Simulation summary

compound & space group & case & functional & remark & result \\
\hline
3R-MoS2 & R3m & +0.75% biaxial strain in the (0001) plane & PBE+D3(BJ) & - & ΔE vs. the undeformed cell 1.534 meV per atom; ⟨σ$_{∥}$⟩ (tension positive) 2.071 GPa \\
Cs$_{2}$Sn$_{2}$Br$_{3}$I$_{3}$ & Pmmm & +1.5% equibiaxial strain in (001) & LDA & doubtful & ΔE vs. the undeformed cell 2.923 meV per atom \\
calcite-type FeCO$_{3}$ & - & -0.8% equibiaxial strain in (0001) & SevenNet-l3i5 (machine-learned potential) & - & ΔE vs. the undeformed cell 0.933 meV per atom; ⟨σ$_{∥}$⟩ (tension positive) -1.841 GPa \\
Cd$_{2}$HgS$_{3}$ & Imm2 & -0.75% equibiaxial strain in (001) & PBEsol & - & ΔE vs. the undeformed cell 0.413 meV per atom; ⟨σ$_{∥}$⟩ (tension positive) -0.355 GPa \\
WMoSe$_{4}$ & P$\bar{3}$m1 & uniaxial ε_[11$\bar{2}$0] = -1.5%, ε$_{⊥}$ = 0 & MACE-MPA-0+D3(BJ) (machine-learned potential) & - & ΔE vs. the undeformed cell 2.854 meV per atom; σ (uniaxial, tension positive) -3.061 GPa \\
SrTiO$_{3}$ & Amm2 & -1% equibiaxial strain in (010) & PBEsol & doubtful & ΔE vs. the undeformed cell 2.911 meV per atom; ⟨σ$_{∥}$⟩ (tension positive) -4.050 GPa \\
T-La2CuO4 & I4/mmm & +2.4% biaxial strain in the (110) plane & PET-MAD-S 1.6 (machine-learned potential) & - & ΔE vs. the undeformed cell 11.18 meV per atom; ⟨σ$_{∥}$⟩ (tension positive) 5.395 GPa \\
SiGe & Pmma & shear strain of +1.8% between the [010] and [100] directions & GFN1-xTB (tight binding) & - & ΔE vs. the undeformed cell 0.722 meV per atom; shearing stress 0.558 GPa \\
HfSnSSe$_{3}$ & P3m1 & -3% equibiaxial strain in (0001) & PBE+D3(BJ) & - & ΔE vs. the undeformed cell 21.19 meV per atom; ⟨σ$_{∥}$⟩ (tension positive) -4.820 GPa \\
Ti$_{2}$Pt$_{2}$GeSi & R3m & -0.8% equibiaxial strain in (0001) & optB88-vdW & doubtful: it includes the strain energy of another functional's geometry & ΔE vs. the undeformed cell 2.414 meV per atom \\
MnZn$_{2}$Te$_{3}$ & Cm & uniaxially strained by -0.8% along [100] & PET-OMat-S (machine-learned potential) & - & ΔE vs. the undeformed cell 0.264 meV per atom; σ (uniaxial, tension positive) -0.358 GPa \\
RuCoNiSi$_{6}$ & P3m1 & shear strain of +1.5% between the [11$\bar{2}$0] and [0001] directions & SevenNet-l3i5 (machine-learned potential) & - & ΔE vs. the undeformed cell 0.326 meV per atom; shearing stress 0.511 GPa \\
WMo4As4P & Cm & +1.6% biaxial strain in the (001) plane & PET-MAD-S 1.6 (machine-learned potential) & - & ΔE vs. the undeformed cell 9.687 meV per atom; ⟨σ$_{∥}$⟩ (tension positive) 6.020 GPa \\
MgLa$_{2}$O$_{4}$ & I4/mmm & uniaxially strained by +2.4% along [110] & PBE & - & ΔE vs. the undeformed cell 3.970 meV per atom; σ (uniaxial, tension positive) 3.827 GPa \\
Fe2Pt3Co3 & P4mm & +0.8% biaxial strain in the (001) plane & PBEsol & doubtful & ΔE vs. the undeformed cell 1.495 meV per atom \\
CdZnS$_{2}$ & P3m1 & +3% equibiaxial strain in (11$\bar{2}$0) & MACE-MPA-0+D3(BJ) (machine-learned potential) & - & ΔE vs. the undeformed cell 13.10 meV per atom; ⟨σ$_{∥}$⟩ (tension positive) 3.156 GPa \\